DFT results

Crystal & Symmetry & Functional & Remark & Excess enthalpy over a mechanical mixture of P6/mmm SrZn5 and P6/mmm SrPd5 [meV/atom] \\
\hline
SrZn2Pd3 & No. 191 & HSE06 & doubtful: the cell and its end members may not have kept one structure & -416.4 \\